First-principles data

[r2SCAN shifted to the HSE06 gap] ZnScRhO4 in Imma, orthorhombic: calculated E_onset − E_g = 0.82 eV, lowest photon energy with direct absorption coefficient α_dir ≥ 10 μm⁻¹ = 3.80 eV, 589 nm absorption coefficient due to k-conserving transitions = 0.00 per μm, limiting efficiency of a 0.5-micrometre-thick solar cell based on the direct absorption spectrum = 1.5 %
[r2SCAN+rVV10 shifted to the HSE06 gap] ZnInGaSe3S in P1, triclinic: calculated E_onset − E_g = 0.05 eV, lowest photon energy with direct absorption coefficient α_dir ≥ 10 μm⁻¹ = 3.39 eV, 589 nm absorption coefficient due to k-conserving transitions = 0.00 per μm, limiting efficiency of a 0.5-micrometre-thick solar cell based on the direct absorption spectrum = 12.8 %
[r2SCAN+rVV10 shifted to the HSE06 gap] K2CaCl6 in C2/m, monoclinic: calculated E_onset − E_g = 0.02 eV, lowest photon energy with direct absorption coefficient α_dir ≥ 10 μm⁻¹ = 4.09 eV, 589 nm absorption coefficient due to k-conserving transitions = 0.00 per μm, limiting efficiency of a 0.5-micrometre-thick solar cell based on the direct absorption spectrum = 0.0 %
[r2SCAN+rVV10 shifted to the HSE06 gap] CsAuO in I4/mmm, tetragonal: calculated E_onset − E_g = 0.88 eV, lowest photon energy with direct absorption coefficient α_dir ≥ 10 μm⁻¹ = 3.92 eV, 589 nm absorption coefficient due to k-conserving transitions = 0.00 per μm, limiting efficiency of a 0.5-micrometre-thick solar cell based on the direct absorption spectrum = 1.4 %
[r2SCAN shifted to the HSE06 gap] Rb3YPu2O9 in P3m1: calculated E_onset − E_g = 0.35 eV, lowest photon energy with direct absorption coefficient α_dir ≥ 10 μm⁻¹ = 2.86 eV, 589 nm absorption coefficient due to k-conserving transitions = 0.00 per μm, limiting efficiency of a 0.5-micrometre-thick solar cell based on the direct absorption spectrum = 5.8 %
[r2SCAN+rVV10 shifted to the HSE06 gap] GeS in P21/m: calculated E_onset − E_g = 0.37 eV, lowest photon energy with direct absorption coefficient α_dir ≥ 10 μm⁻¹ = 1.80 eV, limiting efficiency of a 0.5-micrometre-thick solar cell based on the direct absorption spectrum = 9.8 %
[r2SCAN shifted to the HSE06 gap] BaCaCoN2 in C2/m: calculated E_onset − E_g = 0.01 eV, lowest photon energy with direct absorption coefficient α_dir ≥ 10 μm⁻¹ = 2.03 eV, 589 nm absorption coefficient due to k-conserving transitions = 13 per μm, limiting efficiency of a 0.5-micrometre-thick solar cell based on the direct absorption spectrum = 29.5 %
[r2SCAN+rVV10 shifted to the HSE06 gap] Ag2MgSiTe4 in I-42m, tetragonal: calculated E_onset − E_g = 0.08 eV, lowest photon energy with direct absorption coefficient α_dir ≥ 10 μm⁻¹ = 2.26 eV, 589 nm absorption coefficient due to k-conserving transitions = 9.5 per μm, limiting efficiency of a 0.5-micrometre-thick solar cell based on the direct absorption spectrum = 29.4 %